Calculations on La2V2Si3 (space group C2/m) with GGA-PBEsol yield an enthalpy of formation of -0.31 eV atom⁻¹.
Calculations on A15 Mo3Ir with SCAN+rVV10 (remark: doubtful: it includes the strain energy of another functional's geometry) yield an enthalpy of formation of -0.15 eV atom⁻¹.
Experimentally, CdSe (P63mc) has a formation enthalpy of -145.62 kJ/mol. Calculations on CdSe (cadmium(II) selenide) (space group #194) (optimized from the NiAs prototype) with GGA-PBEsol (remark: doubtful: it includes the strain energy of another functional's geometry) yield an enthalpy of formation of -0.45 eV atom⁻¹.
Calculations on V3Cr2 (space group #166) with RPA@r2SCAN yield an enthalpy of formation of -0.05 eV atom⁻¹.